According to rev-vdW-DF2, WMo3Se6Te2 (space group P3m1) (+2% uniaxial strain along [1-100]) has a harmonic mean of the directional hole effective masses of 1.125 m_e, a strain energy of 3.921 meV/atom and a uniaxial stress (tension positive) of 2.945 GPa.
At the PBE level, fluorite MgF2 (space group Fm-3m) shows a lowest q = 0 optical phonon frequency ν<sub>opt</sub> (minus sign if imaginary) of 234.2 1/cm.